Calculated properties

Within DFT (r2SCAN), rhombohedral GaAuS2 (R-3m) (in the unit cell of AuAlS2) is found to have a mean nearest-neighbour distance of 2.310 Å and a mean Ga-site bond distance (CN = 6) of 2.418 Å. Within DFT (r2SCAN), cubic Ag3SbO4 (P-43n) (+2% uniaxial deformation along [110], cell otherwise fixed) is found to have a mean nearest-neighbour distance of 2.059 Å, a shortest center-to-vertex distance in the Sb coordination polyhedron of 1.895 Å and a distance from Sb to its farthest first-shell neighbor of 1.904 Å. rhombohedral SnMo3W3Ge (R3) (in the unit cell of Nb3Mo3SnGe) was studied in DFT (r2SCAN), where its mean nearest-neighbour distance equals 2.589 Å and its mean W-site bond distance (CN = 14) equals 2.971 Å. monoclinic NiPt2Co (P2/m) (+2.4% biaxial strain parallel to (001), zero out-of-plane strain) was studied in DFT (r2SCAN), where its mean nearest-neighbour distance equals 2.657 Å, its shortest center-to-vertex distance in the Pt coordination polyhedron equals 2.657 Å and its distance from Pt to its farthest first-shell neighbor equals 2.774 Å. Within DFT (r2SCAN), tetragonal Al2CuPd (P4/mmm) (in the unit cell of PdCuZn2) is found to have a mean nearest-neighbour distance of 2.614 Å and a mean Al-site bond distance (CN = 12) of 2.667 Å. tetragonal NiZrSi2 (P4/nmm) (in the unit cell of TiNiSi2) was studied in DFT (r2SCAN), where its mean nearest-neighbour distance equals 2.421 Å and its mean Zr-site bond distance (CN = 12) equals 2.702 Å. tetragonal Al2GaAs3 (I-4m2) (+2.4% biaxial strain parallel to (110), zero out-of-plane strain) was studied in DFT (r2SCAN), where its mean nearest-neighbour distance equals 2.495 Å, its shortest center-to-vertex distance in the Ga coordination polyhedron equals 2.499 Å and its distance from Ga to its farthest first-shell neighbor equals 2.499 Å. Within DFT (PBEsol), rhombohedral ZnCd2Mg2Te5 (R3m) (+3.38% [0001]/[1-100] shear strain) is found to have a mean nearest-neighbour distance of 2.740 Å, a shortest center-to-vertex distance in the Mg coordination polyhedron of 2.766 Å and a distance from Mg to its farthest first-shell neighbor of 2.798 Å.